First-principles data

Q: What does PET-OMat-S (machine-learned potential) give for Sc6AlN7 (I4/mmm) (at 3 gigapascals)?
A: The V/N is 11 Å3/atom.

Task: estimate the DFT-PBEsol result for Sc4RhCu2Al (R-3m).
Answer: V/N 17 Å3/atom